crystal	case	method	remark	result
gaseous Ti(NMe2)(OH)2	name: (dimethylamido)dihydroxotitanium	r2SCAN-D4//ωB97X-D3(BJ)	not checked against measurements; a ground state's spin is unsure	adiabatic EA 0.03 eV; vertical detachment energy of the anion 0.47 eV
gaseous C2F5CH2OH	name: 2,2,3,3,3-pentafluoro-1-propanol	B2GP-PLYP-D3(BJ)//ωB97X-D3(BJ)	not checked against measurements	AEA (anion consists of loosely bound fragments) 0.33 eV; anion vertical detachment energy (anion consists of loosely bound fragments) 4.78 eV
gaseous AsClBr	name: bromochloroarsenic	ωB97M-V//ωB97X-D3(BJ)	not checked against measurements; a ground state's spin is unsure	adiabatic EA 1.84 eV; vertical detachment energy of the anion 1.98 eV
gaseous CF3CCF2	-	ωB97M-V//ωB97X-D3(BJ)	not checked against measurements	adiabatic EA 3.06 eV
gaseous CH2ClCH2Cl	name: 1,2-dichloroethane	B2GP-PLYP-D3(BJ)//ωB97X-D3(BJ)	not checked against measurements	AEA (anion consists of loosely bound fragments) 0.54 eV; anion vertical detachment energy (anion consists of loosely bound fragments) 3.49 eV
gaseous ZrF4(OMe2)	name: (dimethyl ether)tetrafluorozirconium	B2GP-PLYP-D3(BJ)//ωB97X-D3(BJ)	not checked against measurements; the ion is at best metastable; a dipole-bound anion wouldn't show in this basis	adiabatic EA -0.14 eV
gaseous Cu(nacnac)(NH3)	name: ammine(N,N'-dimethyl-2,4-pentanediiminato)copper	PBE0-D3(BJ)//ωB97X-D3(BJ)	not checked against measurements; the ion is at best metastable; a dipole-bound anion wouldn't show in this basis	AEA (anion consists of loosely bound fragments) -0.52 eV
gaseous Ga(NHMe)3	name: tris(methylamido)gallium	ωB97M-V//ωB97X-D3(BJ)	not checked against measurements; the ion is at best metastable	adiabatic EA -0.23 eV; vertical detachment energy of the anion 0.65 eV
gaseous MoCpH(CO)	name: carbonyl(cyclopentadienyl)hydridomolybdenum	ωB97M-V//ωB97X-D3(BJ)	not checked against measurements; a ground state's spin is unsure	adiabatic EA 1.27 eV; vertical detachment energy of the anion 1.68 eV
gaseous AlCpMe2	name: (cyclopentadienyl)dimethylaluminium	B2GP-PLYP-D3(BJ)//ωB97X-D3(BJ)	not checked against measurements; the ion is at best metastable	AEA (anion rearranges) 0.02 eV; vertical photodetachment energy of the anion in its rearranged form 1.05 eV
gaseous CH3NHCCHC(CH3)NCH3	-	ωB97M-V//ωB97X-D3(BJ)	not checked against measurements	adiabatic EA 1.33 eV
gaseous Mo(OH)4	name: tetrahydroxomolybdenum	B2GP-PLYP-D3(BJ)//ωB97X-D3(BJ)	not checked against measurements; a ground state's spin is unsure	adiabatic EA 0.77 eV; vertical detachment energy of the anion 2.08 eV
gaseous ZnMe(CH2Ph)	name: (benzyl)(methyl)zinc	r2SCAN-D4//ωB97X-D3(BJ)	not checked against measurements; the ion is at best metastable	adiabatic EA -0.02 eV; vertical detachment energy of the anion 0.66 eV
gaseous Ru(PhEt)(C4H6)	name: (butadiene)(ethylbenzene)ruthenium	r2SCAN-D4//ωB97X-D3(BJ)	not checked against measurements; the ion is at best metastable	adiabatic EA -0.41 eV; vertical detachment energy of the anion 0.32 eV
gaseous InMe3(NHMe2)	name: (dimethylamine)trimethylindium	r2SCAN-D4//ωB97X-D3(BJ)	not checked against measurements; the ion is at best metastable; a dipole-bound anion wouldn't show in this basis	AEA (anion consists of loosely bound fragments) -0.21 eV
gaseous Nb(SH)2	name: bis(sulfanyl)niobium	PBE0-D3(BJ)//ωB97X-D3(BJ)	not checked against measurements; a ground state's spin is unsure	adiabatic EA 1.49 eV; vertical detachment energy of the anion 1.92 eV
gaseous CF3CFCF2I	-	ωB97M-V//ωB97X-D3(BJ)	not checked against measurements	AEA (anion consists of loosely bound fragments) 3.58 eV
gaseous EtSH	name: ethanethiol	B2GP-PLYP-D3(BJ)//ωB97X-D3(BJ)	not checked against measurements; the ion is at best metastable	AEA (anion consists of loosely bound fragments) -0.68 eV; anion vertical detachment energy (anion consists of loosely bound fragments) 2.35 eV
gaseous Fe(allyl)2	name: bis(allyl)iron	B2GP-PLYP-D3(BJ)//ωB97X-D3(BJ)	not checked against measurements; a ground state's spin is unsure	adiabatic EA 0.19 eV
gaseous 1,2,4,5-C6H2F4	name: 1,2,4,5-tetrafluorobenzene	B2GP-PLYP-D3(BJ)//ωB97X-D3(BJ)	the ion is at best metastable	adiabatic EA -0.25 eV
gaseous SnH(tBu)	name: (tert-butyl)hydridotin	ωB97M-V//ωB97X-D3(BJ)	not checked against measurements	adiabatic EA 1.08 eV
gaseous Cu(SMe2)	name: (dimethyl sulfide)copper	ωB97M-V//ωB97X-D3(BJ)	not checked against measurements; a ground state's spin is unsure	AEA (anion consists of loosely bound fragments) 0.85 eV
gaseous CHF2	name: difluoromethyl radical	r2SCAN-D4//ωB97X-D3(BJ)	this method's mean absolute error is over its lab check's limit	adiabatic EA 0.47 eV
gaseous Hf(OiPr)4	name: tetraisopropoxohafnium	B2GP-PLYP-D3(BJ)//ωB97X-D3(BJ)	not checked against measurements; the ion is at best metastable	adiabatic EA -0.73 eV; vertical detachment energy of the anion 1.44 eV